Simulation summary

* the aqueous cleavage of the Ga-N bond of GaCl2(H2O)-NHGa(OH)2(H2O) (a cluster model of GaN) by water, 3 further explicit waters, in pure water, hydrolysis: ωB97M-V/SMD//B3LYP-D4 (remark: this method missed its lab check; includes the metal's uptake of water; the metal may hold too few waters; forms with a further bridge, which can be much lower, were left out) electronic energy ΔE of the prereaction complex referenced to the free reactants -61.6 kJ/mol, electronic energy of the Ga–N bond-breaking TS with respect to the isolated reactants -0.1 kJ/mol, electronic energy of the post-reactive complex measured from the reactants at infinite separation -78.9 kJ/mol
* aqueous cleavage of the Si-O bond of Si(OH)3-OH by water (helped by NH4⁺), 3 further explicit waters, etchant at 1 mol/L, associative path: ωB97M-V/SMD//B3LYP-D4 (remark: this method missed its lab check) electronic energy ΔE of the prereaction complex referenced to the free reactants -48.5 kJ/mol, electronic energy of the first transition structure (Si–O formation accompanied by H transfer) measured from the reactants at infinite separation 13.8 kJ/mol, ΔEel(separated reactants → intermediate adduct) 13.5 kJ/mol, electronic energy ΔEel of the second TS (H transfer with rupture of the Si–O bond) referenced to the infinitely separated reactants 15.0 kJ/mol, electronic energy of the post-reactive complex measured from the reactants at infinite separation -47.4 kJ/mol
* the aqueous cleavage of the Ti-N bond of TiF3-NHTi(OH)3 (a cluster model of the oxidised surface of a nitride of Ti) by F⁻, 3 further explicit waters, etchant at 1 mol/L, a path on which the metal first binds the new group: ωB97M-V/SMD//B3LYP-D4 (remark: this method missed its lab check; includes the metal's uptake of water; the metal may hold too few waters; forms with a further bridge, which can be much lower, were left out) electronic energy ΔE of the prereaction complex referenced to the free reactants -168.3 kJ/mol, electronic energy ΔE of the first TS (formation of the titanium-fluorine bond) with the isolated reactants as zero -133.2 kJ/mol, INT electronic energy vs. separated reactants (non-water ligand added to metal, target bond unbroken) -209.8 kJ/mol, electronic energy of the post-reactive complex measured from the reactants at infinite separation -266.9 kJ/mol